Computed values

2×1-reconstructed Ge(100) with both atoms of each dimer terminated by one H apiece, PH3 adsorbed, 1.28 nm² supercell by transition-state theory on HSE06-D3(BJ)//r2SCAN+rVV10 (remark: not checked against measurements) => 150 °C rate constant for desorption as the intact molecule, as log10(k/s⁻¹) 11.6, 250 °C rate constant for desorption as the intact molecule, as log10(k/s⁻¹) 12.1, 350 °C rate constant for desorption as the intact molecule, as log10(k/s⁻¹) 12.4, 450 °C rate constant for desorption as the intact molecule, as log10(k/s⁻¹) 12.7
amorphous Si₃N₄, surface groups: 4.3 NH₂/nm² + 4.3 NH/nm², tetrakis(dimethylamido)hafnium adsorbed on a full inhibitor layer of pivalic acid (bound by tBuCOOH + NH2* → C5H9O2* + NH3; 3.4 per nm²), 1.16 nm² supercell by transition-state theory on HSE06-D3(BJ)//r2SCAN+rVV10 (remark: not checked against measurements; one patch of a glass that a learned potential made; the slab has a lower form; with estimated vibrations) => 150 °C rate constant for desorption as the intact molecule, as log10(k/s⁻¹) 12.4
a-Al₂O₃ with a surface OH coverage of 7.2 per nm², tricarbonyl(trimethylenemethane)ruthenium adsorbed on a full inhibitor layer of acetic acid (bound by AcOH + OH* → C2H3O2* + H2O; 5.4 per nm²), less one molecule per cell,, 1.11 nm² supercell by transition-state theory on r2SCAN+rVV10 (remark: not checked against measurements; one patch of a glass that a learned potential made; the reference layer relaxed to a lower form; the slab has a lower form; with estimated vibrations) => 150 °C rate constant for desorption as the intact molecule, as log10(k/s⁻¹) 12.1
bare Pt(111), HfCl4 adsorbed on a full inhibitor layer of 3-hexyne (bound by hexyne → C6H9* + ½ H2; 3.0 per nm²), 1.67 nm² cell by transition-state theory on rev-vdW-DF2//r2SCAN+rVV10 (remark: not checked against measurements; with estimated vibrations) => 150 °C rate constant for desorption as the intact molecule, as log10(k/s⁻¹) 12.6
H/Si(110) (1 H on each first-layer Si), MoO2Cl2 adsorbed, 1.25 nm² supercell by transition-state theory on optB88-vdW//r2SCAN+rVV10 (remark: not checked against measurements) => 150 °C rate constant for desorption as the intact molecule, as log10(k/s⁻¹) 12.3
clean ruthenium (0001) surface, pentakis(dimethylamido)tantalum adsorbed on a full inhibitor layer of butanethiol (bound by BuSH → C4H9S* + ½ H2; 5.7 per nm²), 1.57 nm² supercell by transition-state theory on optB88-vdW//r2SCAN+rVV10 (remark: not checked against measurements; with estimated vibrations) => 150 °C rate constant for desorption as the intact molecule, as log10(k/s⁻¹) 10.4, 250 °C rate constant for desorption as the intact molecule, as log10(k/s⁻¹) 12.2
clean copper (110) surface, tetrakis(dimethylamido)hafnium adsorbed on a full inhibitor layer of butanethiol (bound by BuSH → C4H9S* + ½ H2; 5.6 per nm²), less one molecule per cell,, 1.08 nm² supercell by transition-state theory on rev-vdW-DF2//r2SCAN+rVV10 (remark: not checked against measurements; with estimated vibrations) => 150 °C rate constant for desorption as the intact molecule, as log10(k/s⁻¹) 12.5
bare TiN(100), tricarbonyl(1,3-cyclohexadiene)ruthenium adsorbed on a full inhibitor layer of butanethiol (bound by BuSH → C4H9S* + ½ H2; 5.6 per nm²), less one molecule per cell,, 1.78 nm² cell by transition-state theory on optB88-vdW//r2SCAN+rVV10 (remark: not checked against measurements; the reference layer relaxed to a lower form; with estimated vibrations) => 150 °C rate constant for desorption as the intact molecule, as log10(k/s⁻¹) 10.9, 250 °C rate constant for desorption as the intact molecule, as log10(k/s⁻¹) 12.3
a-TiO₂ with a surface OH coverage of 4.1 per nm², tetrakis(dimethylamido)hafnium adsorbed on a full inhibitor layer of acetic acid (bound by AcOH + OH* → C2H3O2* + H2O; 4.1 per nm²), less one molecule per cell,, 1.46 nm² supercell by transition-state theory on HSE06-D3(BJ)//r2SCAN+rVV10 (remark: not checked against measurements; one patch of a glass that a learned potential made; with estimated vibrations) => 150 °C rate constant for desorption as the intact molecule, as log10(k/s⁻¹) 10.4, 250 °C rate constant for desorption as the intact molecule, as log10(k/s⁻¹) 12.8
a-HfO₂ with a surface OH coverage of 6.7 per nm², tetrakis(dimethylamido)hafnium adsorbed on a full inhibitor layer of butanethiol (bound by BuSH + OH* → C4H9S* + H2O; 3.3 per nm²), less one molecule per cell,, 1.19 nm² supercell by transition-state theory on optB88-vdW//r2SCAN+rVV10 (remark: not checked against measurements; one patch of a glass that a learned potential made; with estimated vibrations) => 150 °C rate constant for desorption as the intact molecule, as log10(k/s⁻¹) 10.7
chlorine-passivated Si₀.₅Ge₀.₅(100)-(2×1) surface with a single Cl on every dimer atom, Si2H6 adsorbed, 1.22 nm² supercell by transition-state theory on optB88-vdW//r2SCAN+rVV10 (remark: not checked against measurements; a lower, reacted state exists; one random arrangement of the alloy) => 150 °C rate constant for desorption as the intact molecule, as log10(k/s⁻¹) 12.1, 250 °C rate constant for desorption as the intact molecule, as log10(k/s⁻¹) 12.6, 350 °C rate constant for desorption as the intact molecule, as log10(k/s⁻¹) 13.0, 450 °C rate constant for desorption as the intact molecule, as log10(k/s⁻¹) 13.2
clean tungsten (110) surface, bis(cyclopentadienyl)dimethylhafnium adsorbed on a full inhibitor layer of acetic acid (bound by AcOH → C2H3O2* + ½ H2; 7.4 per nm²), less one molecule per cell,, 1.48 nm² supercell by transition-state theory on optB88-vdW//r2SCAN+rVV10 (remark: not checked against measurements; with estimated vibrations) => 150 °C rate constant for desorption as the intact molecule, as log10(k/s⁻¹) 11.8, 250 °C rate constant for desorption as the intact molecule, as log10(k/s⁻¹) 13.0